First-principles data

[PBEsol] orthorhombic CdMg₄O₅ [Immm, no. 71], under 4 GPa pressure: electron effective mass = 0.33 m₀
[PBEsol] rhombohedral AlGaSb₂ [R3m, no. 160], +2.4% biaxial strain parallel to (0001), zero out-of-plane strain (remark: without LO-TO splitting): ω_max(Γ) = 304 cm⁻¹
[LDA] hexagonal WMoTe₄ [P6̄m2, no. 187]: electron effective mass = 0.46 m₀
[PBE] orthorhombic IrPdSi₂ [Pmm2, no. 25]: heat of formation = -0.50 eV atom⁻¹